the reaction Rh(acac)(CO)2* → Rh(acac)(CO)* + CO* on Rh(111) precovered with 5.7 NH per nm², 1.57 nm² cell, acac: acetylacetonate / rev-vdW-DF2 (remark: this method missed its lab check on clean surfaces' barriers) / transition-state energy relative to the adsorbed reactant 0.33 eV / ETS relative to the gas-phase reactant -2.10 eV / change in apparent activation energy relative to the clean surface, both measured from the gas phase 0.94 eV
surface dissociation step AlBr2I* + * → AlBr2* + I* on Al/Sc-terminated Al3Sc(111) / rev-vdW-DF2 (remark: this method missed its lab check; the saddle has no imaginary mode on a rigid slab) / transition-state energy relative to the adsorbed reactant 0.10 eV / ETS relative to the gas-phase reactant -2.16 eV
bond scission of adsorbed CH3C(CH)OH that gives CH3C(CH)O* and H* on ruthenium (10-15) / RPBE//rev-vdW-DF2 / transition-state energy relative to the adsorbed reactant 0.61 eV
reaction Ta(N(CH3)2)2(NH2)* → Ta(N(CH3)2)(NH2)* + N(CH3)2* on N-terminated ε-TaN(10-11) / r2SCAN+rVV10//rev-vdW-DF2 (remark: the same calculation in rev-vdW-DF2 missed its lab check) / transition-state energy relative to the adsorbed reactant 0.74 eV
the reaction Mo(PhEt)2* → Mo(cyclo[C(CHCH3)CHCHCHCHCH])(PhEt)* + H* on Mo(110) precovered with 4.6 NH per nm², 1.75 nm² cell, PhEt: ethylbenzene / r2SCAN+rVV10//rev-vdW-DF2 (remark: the same calculation in rev-vdW-DF2 missed its lab check on clean surfaces' barriers) / transition-state energy relative to the adsorbed reactant 0.14 eV / change in apparent activation energy relative to the clean surface, both measured from the gas phase 0.93 eV
bond scission of adsorbed CH3CH2I that gives CH2CH2I* and H* on copper (111) / r2SCAN+rVV10//rev-vdW-DF2 (remark: the same calculation in rev-vdW-DF2 missed its lab check; a reactant or product has no intact minimum) / transition-state energy relative to the adsorbed reactant 1.81 eV / ETS relative to the gas-phase reactant 0.93 eV
Al(CH3)2Cl2* → Al(CH3)Cl2* + CH3* on Al/Ni-terminated NiAl(110) / rev-vdW-DF2 (remark: this method missed its lab check; an earlier saddle may be higher; only an estimate, as no saddle converged) / transition-state energy relative to the adsorbed reactant 0.91 eV
surface dissociation step COOH* + * → CO2* + H* on Al/Co-terminated CoAl(110) / RPBE//rev-vdW-DF2 / transition-state energy relative to the adsorbed reactant 1.03 eV
SiCl2F(ads) → SiClF(ads) + Cl(ads) on NiSi(010) (Ni/Si termination, b < a < c) / RPBE//rev-vdW-DF2 / transition-state energy relative to the adsorbed reactant 0.28 eV
CO2_ads → CO_ads + O_ads on silicon-terminated NiSi2(111) / rev-vdW-DF2 (remark: this method missed its lab check; the top lies below the separated reactants or products) / transition-state energy relative to the adsorbed reactant 0.68 eV / ETS relative to the gas-phase reactant 0.41 eV
bond scission of adsorbed CHCHCC(C)O that gives CCHCC(C)O* and H* on iridium (211) / r2SCAN+rVV10//rev-vdW-DF2 (remark: the same calculation in rev-vdW-DF2 missed its lab check) / transition-state energy relative to the adsorbed reactant 0.81 eV
CH3N_ads → CH2N_ads + H_ads on silicon-terminated CoSi2(111) / RPBE//rev-vdW-DF2 / transition-state energy relative to the adsorbed reactant 0.79 eV